N₂H₄/Ni(111) was studied in rev-vdW-DF2, where its shortest N–Ni bond length between adsorbate and surface equals 2.02 Å, its N–H bond length in the adsorbate equals 1.03 Å and its N–N bond length in the adsorbate equals 1.47 Å.